First-principles data

| formula | system | method | remark | stable charge state for E_F from E_V to E_C in In0.5Ga0.5As [e] |
|---|---|---|---|---|
| an As dangling bond (backed by one Al, one Ga and one In) with added OH near the interface of Al2O3 on As-terminated In0.5Ga0.5As(001) | 1.1 Å into the In0.5Ga0.5As from interface 1, the upper As-terminated (001) face of In0.5Ga0.5As against Al2O3 | HSE06 | one site in one model; shallow levels aren't counted; a lower structure may be missing; the passivant doesn't stay bonded at the defect; the defect moves or rebonds away from this site | 0.00 |